{"formula": "TaNb2Si6", "sg": "I212121", "case": "I212121 order with 33% unlike pairs", "xc": "hybrid DFT (HSE06)", "remark": "doubtful: it includes the strain energy of another functional's geometry", "relative energy E_rel (reference: C222 ordering) [meV atom⁻¹]": 0.129}